{"formula": "Al2SbAs", "sg": "P-4m2", "case": "superlattice, 1/1 stacking", "xc": "PET-OMat-S (machine-learned potential)", "bulk modulus [GPa]": 57}
{"formula": "GaPbS", "sg": "R-3m", "xc": "optB88-vdW", "remark": "doubtful: it includes the strain energy of another functional's geometry", "formation energy [eV per atom]": -0.38}
{"formula": "CaMg2AsSb", "sg": "P3m1", "xc": "vdW-DF", "formation energy [eV per atom]": -0.90}
{"formula": "SrCaAu2Ga2", "sg": "P-3m1", "case": "-0.75% uniaxial strain parallel to [1-100]", "xc": "DFT-PBEsol", "volume [Å³ per atom]": 22.4}